First-principles data

## Fe2P-type Pd₂Ge, (112̄1) surface
RPBE results
NH₃ adsorption energy (RPBE): -0.49 eV